| Formula | System | Theory | Remark | Result |
|---|---|---|---|---|
| amorphous Ta2O5 with 4.7 OH per nm² | Cl atom (in Cl3Ta; bonded to Ta; accepting an H bond from O; one of 3 alike) of the adsorbed product of the step O-H* + O-TaCl4* → (O)2TaCl3* + HCl (earlier: TaCl5 binds at O-H and loses Cl as HCl), coverage 0.79 per nm² | r2SCAN ΔSCF on r2SCAN+rVV10 geometries | its lab check passed, but had no case like this; one small patch, and a learned potential made the glass; the surface is metastable, as it has a lower form; the product may have lower forms | Cl 2p3/2 core ionization energy (relative to the vacuum level of the surface with no adsorbate, calibrated using one experimental peak) 202.58 eV |
| W(110) (clean surface) | Cl atom (bonded to Si, and to W of the surface) of intact adsorbed SiH2Cl2, coverage 0.88 per nm² | r2SCAN ΔSCF on r2SCAN+rVV10 geometries | its lab check passed, but had no case like this; at best metastable, as a reacted form is lower | EB(Cl 2p3/2) (EF = 0, calibrated to one experimental line) 198.89 eV |
| adsorbate-free β-Si3N4(10-10) | Cl atom (bonded to Si of the surface) of reacted HCl (split into Cl (on Si) and H (on N)), coverage 0.76 per nm² | HSE06 ΔSCF on r2SCAN+rVV10 geometries | its lab check passed, but had no case like this; other products may be lower | Cl 2p3/2 core ionization energy (relative to the vacuum level of the surface with no adsorbate, calibrated using one experimental peak) 205.45 eV |
| Ti(0001) (clean surface) | Cl atom (in Cl4W; bonded to W, and to 2 Ti of the surface; one of 4 alike) of the adsorbed product of the step WCl5 → WCl4* + Cl*, coverage 0.84 per nm² | r2SCAN ΔSCF on r2SCAN+rVV10 geometries | its lab check passed, but had no case like this; the product may have lower forms | EB(Cl 2p3/2) (EF = 0, calibrated to one experimental line) 199.73 eV |
| Si0.5Ge0.5(100) slab with one Si-bound OH and one Ge-bound H per dimer, alternating between the two sides of the row | Cl atom (in Cl3Si; bonded to Si; one of 3 alike) of reacted SiHCl3 (split into Cl3HOSi (with OH from the slab, with no bond to the surface) and H (on Si)), coverage 0.82 per nm² | PBEsol ΔSCF on r2SCAN+rVV10 geometries | its lab check passed, but had no case like this; one random arrangement of the alloy; other products may be lower | Cl 2p3/2 core ionization energy (relative to the vacuum level of the surface with no adsorbate, calibrated using one experimental peak) 204.87 eV |
| bare monoclinic HfO2(001) | Cl atom (bonded to Hf, and to 2 Hf of the surface) of intact adsorbed HfCl4, coverage 0.95 per nm² | PBEsol ΔSCF on r2SCAN+rVV10 geometries | its lab check passed, but had no case like this; the surface is metastable, as it has a lower form; partly dissociated, with a bond stretched by over 18%; a bond of the surface opens | Cl 2p3/2 core ionization energy (relative to the vacuum level of the surface with no adsorbate, calibrated using one experimental peak) 205.00 eV |
| clean (110)-oriented GaAs surface | Cl atom (bonded to Ti, and to Ga of the surface; one of 2 alike) of intact adsorbed TiCl4, coverage 0.74 per nm² | PBEsol ΔSCF on r2SCAN+rVV10 geometries | its lab check passed, but had no case like this | Cl 2p3/2 core ionization energy (relative to the vacuum level of the surface with no adsorbate, calibrated using one experimental peak) 203.71 eV |
| bare Co(0001) | Cl atom (bonded to 3 Co of the surface) of the adsorbed product of the step WCl5 → WCl4* + Cl*, coverage 1.19 per nm² | PBEsol ΔSCF on r2SCAN+rVV10 geometries | its lab check passed, but had no case like this; the program warned about the relaxation's electronic state; the product may have lower forms | EB(Cl 2p3/2) (EF = 0, calibrated to one experimental line) 198.66 eV |
| hydroxylated α-Al2O3(0001) (15.3 bridging OH/nm²) | Cl atom (bonded to Al; accepting an H bond from O; Cl-Al 2.19 Å; one of 3 alike) of intact adsorbed Al2Cl6, coverage 0.73 per nm² | PBEsol ΔSCF on r2SCAN+rVV10 geometries | its lab check passed, but had no case like this; partly dissociated, with a bond stretched by over 18% | Cl 2p3/2 core ionization energy (relative to the vacuum level of the surface with no adsorbate, calibrated using one experimental peak) 202.23 eV |
| bare Rh(111) | Cl atom (bonded to W, and to 2 Rh of the surface; Cl-W 2.59 Å, Cl-surface Rh 2.49 to 2.52 Å) of intact adsorbed WOCl4, coverage 1.01 per nm² | r2SCAN ΔSCF on r2SCAN+rVV10 geometries | its lab check passed, but had no case like this; partly dissociated, with a bond stretched by over 18%; at best metastable, as a reacted form is lower | EB(Cl 2p3/2) (EF = 0, calibrated to one experimental line) 198.74 eV |
| bare Ir(111) | Cl atom (bonded to W, and to Ir of the surface; Cl-W 2.40 Å, Cl-surface Ir 2.40 Å; one of 2 alike) of intact adsorbed WCl5, coverage 0.98 per nm² | RPBE ΔSCF on r2SCAN+rVV10 geometries | its lab check passed, but had no case like this | EB(Cl 2p3/2) (EF = 0, calibrated to one experimental line) 198.59 eV |
| bare (101) surface of anatase TiO2 | Cl atom (bonded to Cl) of intact adsorbed Cl2, coverage 0.86 per nm² | HSE06 ΔSCF on r2SCAN+rVV10 geometries | its lab check passed, but had no case like this; less sure, as electrons probably drifted into a level that the hole pulls down | Cl 2p3/2 core ionization energy (relative to the vacuum level of the surface with no adsorbate, calibrated using one experimental peak) 206.73 eV |